Calculated properties

At the r2SCAN+rVV10 on rescaled rev-vdW-DF2 geometries level, Br on one Si site 5.4 Å below the Si-terminated C49-TiSi2(021) surface (a < c < b axis convention) (remark: the same calculation in rev-vdW-DF2 missed its lab check on pure metals; the real surface would probably be partly covered by its own adatoms) shows a formation energy of substitutional Br on the Si site relative to HBr(g) − 1/2 H2(g) and Si(s) of 3.08 eV. At the HISS level, interstitial hydrogen near the interface of an Al2O3 layer on As-terminated GaAs(001) (3.5 Å into the amorphous Al2O3 from interface 2, the lower As-terminated (001) face of GaAs against Al2O3, bonded to 1 O at charge +1, bonded to 1 Al at charge -1) (remark: one site in one model; one charge is only metastable; the same calculation in HSE06 missed its lab check) shows an energy of the +1/-1 transition level relative to the valence-band edge of GaAs of -0.10 eV.